DFT results

compound  space group  system  functional  remark  result
Si₅C(11-20) surface  P3m1  3.6-Å-thick slab  PET-OMAD-S (machine-learned potential)  doubtful  surface energy 0.84 J/m2
ordered Cs₀.₂₅K₀.₇₅F  Pm-3m  -  PBEsol  -  modulus of rigidity (Hill average) 14.71 GPa; Hill-averaged Young's modulus 37.88 GPa; Γ-point frequency of the computational cell's topmost phonon branch 237.5 1/cm; E_mix (ref. CsF and KF, both Fm-3m) 46.11 meV atom⁻¹; isotropic Poisson ratio (VRH) 0.287; v_L (polycrystal) 3.928 km/s
wurtzite cadmium monosulfide  P6₃mc  Vac_S (q = 0), Cd-rich environment, 36 atoms per supercell  LDA  doubtful: it includes the strain energy of another functional's geometry  defect formation enthalpy ΔH_f 2.38 eV
LiSbO2  P4mm  sheet, 2 layers  rev-vdW-DF2  -  average nearest-neighbour interatomic distance 1.993 Å; separation of the outermost nuclei along the surface normal 5.806 Å; average interlayer distance d 4.325 Å
PbCdMgO₄  Imma  -  MACE-MPA-0 (machine-learned potential)  -  atomic volume 13.8 Å³/atom
AgCu2Sn  Cmcm  -  LDA  doubtful  average DOS within approximately ±0.2 eV of the Fermi level 0.274 states/eV per atom
Cd2SSe  P3m1  neutral S-on-Se antisite (site 2 of 2), 32-atom cell  PBEsol  -  average displacement of first-nearest-neighbor atoms away from the defect site -0.081 Å; maximum change in position of a host atom 0.119 Å
Al₃AsSb₂  P3m1  Vac_Sb (q = 0) (site 4 of 4), 36-atom supercell, referenced to the pure elements  PBEsol  doubtful  defect formation enthalpy ΔH_f 3.14 eV